O diffusion along the Σ19 (116)[1-10] symmetric tilt grain boundary in bcc W; PBEsol (remark: the same calculation in r2SCAN missed its lab check); migration barrier of the interstitial O (along [1-10]): 0.97 eV; migration barrier of the interstitial O (along [33-1]): 3.33 eV
volume diffusion of oxygen in copper; r2SCAN+rVV10 (remark: the same calculation in r2SCAN missed its lab check); migration barrier of the interstitial O: 0.63 eV